When an intermediate of the gas-phase reaction Hf(CH3)2Cp2 + SiCl(OSiH3)3 → Hf(CH3)2CpCl + Si(OSiH3)3(cyclo[CHCHCHCHCH]) (singlet, whose only reacting bonds are the old Hf-C and the new Si-C; second reactant: a molecular model of a chloride; surface modeled: silica) is calculated with ωB97X-D3(BJ), the distance between the Hf and C atoms whose bond is broken in the reaction is 2.50 Å, the Hf–C Mayer BO (bond cleaved in the reaction) is 1.22, the distance between the Si and Cl atoms whose bond is broken in the reaction is 3.30 Å, the Si–Cl Mayer BO (bond cleaved in the reaction) is 0.12, the Hf-Cl internuclear distance for the bond formed in going from reactants to products is 4.07 Å and the MBO of the Hf–Cl bond that forms in the reaction is 0.05.
We ran ωB97X-D3(BJ) on the reactant complex of the gas-phase reaction Hf(N(CH3)2)3Cp + cyclo[NHSiH2NHSiH2] → Hf(NHSiH2NHSiH2(cyclo[CHCHCHCHCH]))(N(CH3)2)3 (singlet; second reactant: a molecular model of a silazane ring of two Si; surface modeled: silicon nitride) and found that its distance between the Hf and C atoms whose bond is broken in the reaction is 2.51 Å, its Hf–C Mayer BO (bond cleaved in the reaction) is 1.75, its distance between the Si and N atoms whose bond is broken in the reaction is 1.85 Å, its Si–N Mayer BO (bond cleaved in the reaction) is 0.76, its Hf-N internuclear distance for the bond formed in going from reactants to products is 2.35 Å and its MBO of the Hf–N bond that forms in the reaction is 0.48.
When the transition state of the gas-phase silylation Hf(N(CH3)2)3Cp + SiH4 → Hf(N(CH3)2)3(SiH3) + CpH (S = 0 pathway) is calculated with ωB97X-D3(BJ), the Hf···C separation in the bond undergoing cleavage is 2.69 Å, the MBO(Hf–C) for the breaking bond is 0.91, the H···Si separation in the bond undergoing cleavage is 2.16 Å, the MBO(H–Si) for the breaking bond is 0.22, the Hf···Si separation in the nascent bond is 2.91 Å and the Mayer bond index for the forming Hf-Si bond is 0.65.